{"compound": "Ta4WN4Cl4", "space_group": "P3m1", "method": "rev-vdW-DF2", "enthalpy of formation [eV atom⁻¹]": -0.5}
{"compound": "B3N2P", "space_group": "Amm2", "method": "PBE+D3(BJ)", "enthalpy of formation [eV atom⁻¹]": -0.3}
{"compound": "TiHf2NbO8", "space_group": "Cmmm", "method": "GGA-PBEsol", "enthalpy of formation [eV atom⁻¹]": -3.2}
{"compound": "orthorhombic NaOH", "system": "started as Cmcm", "method": "r²SCAN", "enthalpy of formation [eV atom⁻¹]": -1.5, "expt.": "formation enthalpy -425.93 kJ/mol (298 K)"}
{"compound": "SrLa2Hf3O9", "space_group": "P-3m1", "method": "GGA-PBEsol", "remark": "doubtful", "enthalpy of formation [eV atom⁻¹]": -3.3}
{"compound": "Os4Hg3Si3", "space_group": "C2/m", "method": "revTPSS", "remark": "doubtful: it includes the strain energy of another functional's geometry", "enthalpy of formation [eV atom⁻¹]": 0.1}
{"compound": "HfSi3C2Ge2", "space_group": "P3m1", "method": "rVV10", "enthalpy of formation [eV atom⁻¹]": 0.2}
{"compound": "Tl4Ga4SSe7", "space_group": "Pm", "method": "PET-MAD-S 1.6+D3(BJ) (machine-learned potential)", "enthalpy of formation [eV atom⁻¹]": -0.5}
{"compound": "Al4AsN3", "space_group": "P-43m", "method": "PET-OMat-S (machine-learned potential)", "enthalpy of formation [eV atom⁻¹]": -0.8}
{"compound": "Pd2Ni2PtSi3", "space_group": "Pm", "method": "PET-OMat-S (machine-learned potential)", "enthalpy of formation [eV atom⁻¹]": -0.4}
{"compound": "K2CoPdF6", "space_group": "P4/mmm", "method": "LDA", "remark": "doubtful: it includes the strain energy of another functional's geometry", "enthalpy of formation [eV atom⁻¹]": -2.1}
{"compound": "BaMnS3", "space_group": "P63/mmc", "method": "MACE-MPA-0 (machine-learned potential)", "enthalpy of formation [eV atom⁻¹]": -1.2}
{"compound": "ScGaTe3", "space_group": "P3m1", "method": "LDA", "enthalpy of formation [eV atom⁻¹]": -0.5}
{"compound": "ScLuAl2O6", "space_group": "P-3m1", "method": "GGA-PBE", "enthalpy of formation [eV atom⁻¹]": -3.2}
{"compound": "SrAg2ZrSn2", "space_group": "R3m", "method": "rev-vdW-DF2", "enthalpy of formation [eV atom⁻¹]": -0.3}
{"compound": "Zn7S6Se", "space_group": "Imm2", "method": "LDA", "enthalpy of formation [eV atom⁻¹]": -0.9}
{"compound": "ordered Ta0.25Nb0.75O2", "space_group": "Pmmm", "method": "WC", "remark": "doubtful: it includes the strain energy of another functional's geometry", "enthalpy of formation [eV atom⁻¹]": -2.7}
{"compound": "AgCuGeS3", "space_group": "Cm", "method": "SevenNet-l3i5 (machine-learned potential)", "enthalpy of formation [eV atom⁻¹]": -0.3}
{"compound": "BaCaSn2O6", "space_group": "P4mm", "method": "GGA-PBE", "enthalpy of formation [eV atom⁻¹]": -2.1}
{"compound": "TiMoNi3Al3", "space_group": "R3m", "method": "PET-OMat-S (machine-learned potential)", "enthalpy of formation [eV atom⁻¹]": -0.3}
{"compound": "In2GaP3", "space_group": "Imm2", "method": "r²SCAN", "remark": "doubtful: it includes the strain energy of another functional's geometry", "enthalpy of formation [eV atom⁻¹]": -0.4}
{"compound": "MnAg2Sn", "space_group": "Fm-3m", "method": "GGA-PBE", "enthalpy of formation [eV atom⁻¹]": 0.2}
{"compound": "Ge3Si2C3", "space_group": "Amm2", "method": "MS2", "remark": "doubtful: it includes the strain energy of another functional's geometry", "enthalpy of formation [eV atom⁻¹]": 0.7}
{"compound": "NbMoSi", "space_group": "P-62m", "method": "PET-OMat-S (machine-learned potential)", "enthalpy of formation [eV atom⁻¹]": -0.5}